DFT results

- Ba2MnO4 (0 0 1) surface [I4/mmm], film 13.1 angstroms in thickness: r²SCAN (remark: not the ground state) average DOS within approximately ±0.2 eV of the Fermi level 0.149 states/eV per atom, spin polarization ratio near the Fermi energy 82.52 %, largest local spin magnetic moment μ_spin 2.608 μB
- WMo2Ge6 (0 1 0) surface [Immm], film 4.1 angstroms in thickness: optB88-vdW average DOS within approximately ±0.2 eV of the Fermi level 1.243 states/eV per atom
- MgPdF4, (010)-oriented film, ~13 Å thick ({110} of the parent tetragonal lattice), outermost F replaced by Br: SG4 average DOS within approximately ±0.2 eV of the Fermi level 0.869 states/eV per atom
- BaSrPt2Ga2 [P-3m1], (11-20) surface, 8.7 Å film: optB88-vdW average DOS within approximately ±0.2 eV of the Fermi level 0.628 states/eV per atom
- PtNiAl3 (11-20) surface [P3m1], film 8.2 angstroms in thickness: WC average DOS within approximately ±0.2 eV of the Fermi level 0.374 states/eV per atom
- Zr2InAl (1 1 0) surface [P4/mmm], film 6.5 angstroms in thickness: r²SCAN average DOS within approximately ±0.2 eV of the Fermi level 0.875 states/eV per atom
- FeIr2Pd [R3m], (11-20) surface, 5.4 Å film: GGA-PBEsol average DOS within approximately ±0.2 eV of the Fermi level 1.196 states/eV per atom, spin polarization ratio near the Fermi energy 9.89 %, largest local spin magnetic moment μ_spin 2.865 μB
- W5Mo4 (1 0 1) surface [I4/mmm], film 11.9 angstroms in thickness: r²SCAN average DOS within approximately ±0.2 eV of the Fermi level 0.725 states/eV per atom
- Fe3CoNi, (11-20)-oriented film, ~7 Å thick, outermost Fe replaced by Al: HSE06 average DOS within approximately ±0.2 eV of the Fermi level 0.249 states/eV per atom, spin polarization ratio near the Fermi energy -21.29 %, largest local spin magnetic moment μ_spin 3.093 μB
- YCuSi (11-20) surface [P6_3/mmc], film 6.1 angstroms in thickness: r²SCAN average DOS within approximately ±0.2 eV of the Fermi level 0.769 states/eV per atom
- Pd2AuZn [Fm-3m], (110) surface, 11.0 Å film: r²SCAN+SOC average DOS within approximately ±0.2 eV of the Fermi level 0.257 states/eV per atom
- Ba2SnGe (0 1 0) surface [Amm2], film 5.2 angstroms in thickness: r²SCAN+rVV10 average DOS within approximately ±0.2 eV of the Fermi level 0.355 states/eV per atom
- Rh3In4 [R-3m]: vdW-DF-cx average DOS within approximately ±0.2 eV of the Fermi level 0.509 states/eV per atom
- RhPt5Pd4 (1 0 1) surface [P4/mmm], film 10.9 angstroms in thickness: r²SCAN average DOS within approximately ±0.2 eV of the Fermi level 1.758 states/eV per atom
- Ta2WMo [P4/mmm]: GGA-PBEsol average DOS within approximately ±0.2 eV of the Fermi level 0.674 states/eV per atom, mean magnitude of the group velocity on the Fermi surface 6.701 10⁵ m/s
- V4NiGa (0 1 0) surface [Cmmm], film 12.4 angstroms in thickness: WC average DOS within approximately ±0.2 eV of the Fermi level 1.172 states/eV per atom
- Ir3Rh (1 0 0) surface [I4/mmm], film 3.8 angstroms in thickness: BLYP average DOS within approximately ±0.2 eV of the Fermi level 1.988 states/eV per atom
- Ti3Co2Au3 (10-10) surface [P-62m], film 17.6 angstroms in thickness: vdW-DF3-opt2 average DOS within approximately ±0.2 eV of the Fermi level 0.907 states/eV per atom
- NiCu2Sn4 [C2/m]: r²SCAN average DOS within approximately ±0.2 eV of the Fermi level 0.322 states/eV per atom
- LaPt2Ge (1 1 0) surface [Pnma], film 7.7 angstroms in thickness: r²SCAN+SOC average DOS within approximately ±0.2 eV of the Fermi level 0.445 states/eV per atom
- ScCoTiSi2 [C2/m]: GGA-PBEsol average DOS within approximately ±0.2 eV of the Fermi level 0.594 states/eV per atom, Hill shear modulus 95.28 GPa, Young's modulus (Voigt–Reuss–Hill average) 235.9 GPa, Voigt-Reuss-Hill Poisson ratio ν_VRH 0.238, longitudinal sound velocity vl (polycrystalline) 7.635 km/s, polycrystalline transverse sound velocity 4.478 km/s
- Y3CoTe [P2_1/m]: HSE06 average DOS within approximately ±0.2 eV of the Fermi level 0.490 states/eV per atom
- TaPt2, (001) film, about 10 Å thick, with Ag for the outermost Pt: r²SCAN average DOS within approximately ±0.2 eV of the Fermi level 0.690 states/eV per atom
- LaRuCoB2 (1 0 0) surface [I-4m2], film 11.3 angstroms in thickness: GGA-PBEsol average DOS within approximately ±0.2 eV of the Fermi level 0.541 states/eV per atom